Calculated properties

HSE06 hybrid DFT gives Fe4W (space group I4/mmm) a calculated bandgap of 0.00 eV.